Computed values

Crystal & Case & Method & Wiberg bond index (WBI) for the Ge-Si bond to the departing group & net atomic charge of the germanium centre from intrinsic atomic orbitals [e] & IAO charge on the leaving Si [e] \\
\hline
first intermediate in the aqueous oxidation of the Ge-Si bond of Ge(OH)F2-SiH3 (a cluster model of SiGe) by HO2⁻ & 3 further explicit waters, etchant at 1 mol/L, multistep oxidation; at this point: adduct & ωB97M-V/SMD//B3LYP-D4 & 0.90 & 1.39 & 0.43 \\
the first transition state in the aqueous cleavage of the Ge-Si bond of GeH2(SiH3)-SiH3 (a cluster model of SiGe) by F⁻ & 1 further explicit water, etchant at 1 mol/L, direct path with no adduct; at this point: Ge-F forms, Ge-O forms and Ge-Si breaks & ωB97M-V/SMD//B3LYP-D4 & 0.03 & 0.70 & -0.29 \\